DFT results

According to r2SCAN+rVV10, Nb3InBi in R-3m has a ΔHf of 0.08 eV per atom.
At the DFT-r2SCAN level, WCo2Pt in Fm-3m shows an average volume per atom of 13.2 Å³ per atom.
At the DFT-r2SCAN level, PtAu2O5 in P-1 (remark: the magnetic order is undecided) shows a total magnetic moment per atom of 0.00 μB/atom.
At the r2SCAN+DMFT at 600 K with J = 0 eV and a fixed double counting level, VMo3S8 in P-6m2 (j: 0.0, double counting: fixed, bands: r2scan, kelvin: 600) shows a magnetic-ion contribution to the states at the poorer edge of the DMFT gap (0 if there is no gap or a wide band sets it) of 0.00 %.